hexagonal Ag5Cu3F12 in P-62m | r²SCAN | nearest-neighbour Cu–F distance: 1.88 angstrom | nearest-neighbour Ag–F distance: 2.47 angstrom
orthorhombic Hf2PdZnGe2 in Pmc2_1 | r²SCAN | nearest-neighbour Zn–Ge distance: 2.51 angstrom | nearest-neighbour Pd–Ge distance: 2.52 angstrom | nearest-neighbour Hf–Ge distance: 2.76 angstrom
monoclinic Co3GaSn5 in C2/m | r²SCAN | nearest-neighbour Co–Ga distance: 2.36 angstrom | nearest-neighbour Co–Sn distance: 2.45 angstrom
monoclinic technetium(V) oxide (Tc2O5) in C2/c | r²SCAN | nearest-neighbour Tc–O distance: 1.83 angstrom
hexagonal Sr2Mg4Pt3 in P-62m | r²SCAN | nearest-neighbour Mg–Pt distance: 2.62 angstrom | nearest-neighbour Sr–Pt distance: 2.94 angstrom
triclinic C15H12O5 in P-1 | r²SCAN+rVV10 | nearest-neighbour H–O distance: 0.99 angstrom | nearest-neighbour C–H distance: 1.08 angstrom | nearest-neighbour C–O distance: 1.25 angstrom | distance between nearest carbon atoms: 1.38 angstrom
orthorhombic Zr2PtZn in Amm2 | r²SCAN | nearest-neighbour Pt–Zn distance: 2.71 angstrom | nearest-neighbour Zr–Pt distance: 2.81 angstrom | nearest-neighbour Zr–Zn distance: 2.81 angstrom
trigonal CaCePd2P2 in P-3m1 | r²SCAN | nearest-neighbour Pd–P distance: 2.41 angstrom | nearest-neighbour Ce–P distance: 3.07 angstrom | nearest-neighbour Ca–Pd distance: 3.09 angstrom